Computed values

| formula | space group | system | theory | remark | net magnetic moment of the simulation cell (spin only) [μ_B] | largest on-site spin moment [μ_B] |
|---|---|---|---|---|---|---|
| chalcopyrite silver indium disulfide | I-42d, tetragonal | Cr at the Ag position, 1 out of 8 | DFT-r2SCAN | - | 4.926 | 3.928 |
| zirconium trisulphide | P2_1/m, monoclinic | Lu at the Zr position, 1 out of 8 | vdW-DF-cx | doubtful | 0.293 | 0.041 |
| WAlO4 | C2/m, monoclinic | Mo at the Al position, 1 out of 8 | DFT-r2SCAN | - | 3 | 1.676 |
| Mg3HgS4 | Cmmm, orthorhombic | P at the S position (next to 2 Hg and 4 Mg), 1 out of 16 | optPBE-vdW | doubtful | 0.190 | 0.027 |